crystal & case & functional & remark & log₁₀ of the net reaction rate per surface site (s⁻¹) at 150 °C, side reactions ignored & log₁₀ of the net reaction rate per surface site (s⁻¹) at 250 °C, side reactions ignored & log₁₀ of the net reaction rate per surface site (s⁻¹) at 350 °C, side reactions ignored & log₁₀ of the net reaction rate per surface site (s⁻¹) at 450 °C, side reactions ignored \\
\hline
non-crystalline SiO$_{2}$ with 4.1 surface OH groups per square nanometer & reaction AlMe3 → AlC2H6* + CH3* (AlMe3 = trimethylaluminium), 10 Pa gas pressure, 1.45 nm² cell & transition-state theory on HSE06-D3(BJ)//r2SCAN+rVV10 & r2SCAN+rVV10 missed its lab check on sticking probabilities; one patch of a glass that a learned potential made; the slab has a lower form; with estimated vibrations & -21.5 & -17.6 & -14.9 & -13.0 \\